First-principles data

- (2×2) phase of fcc-site O on Ir(111) at 1/4 ML coverage, Cl atom (in a molecule with no bond to the surface; bonded to 2 F) of intact adsorbed ClF3, surface coverage 0.98 nm⁻²: r²SCAN on r²SCAN+rVV10 geometries (remark: partly dissociated, with a bond stretched by over 18%; at best metastable, as a reacted form is lower; a charge-transfer final state, so the main line may lie higher) Bader atomic charge q(Cl) in the core-hole final state, hole charge counted 0.92 e, Bader electrons gained by the adsorbate upon core-hole creation (overestimates the charge transfer) 1.11
- adsorbate-free Rh(111), surface Rh atom (bonded to H and 9 Rh; level with the adsorbate-free surface's top heavy atom; one of 2 alike) beside reacted HCOOH (split into CHO2 (on Rh) and H (on Rh)), surface coverage 1.01 nm⁻²: r²SCAN ΔSCF on r²SCAN+rVV10 geometries (remark: other products may be lower) Rh 3d5/2 core-electron binding energy (CEBE) from E$_{F}$ on a scale anchored to one measured line 306.73 eV, Rh 3d5/2 chemical shift referenced to the substrate's own Rh 3d5/2 line -0.49 eV, ΔBE_initial(Rh 3d5/2) vs. substrate peak -0.55 eV, final-state term of ΔE$_{B}$(Rh 3d5/2) relative to the substrate peak 0.06 eV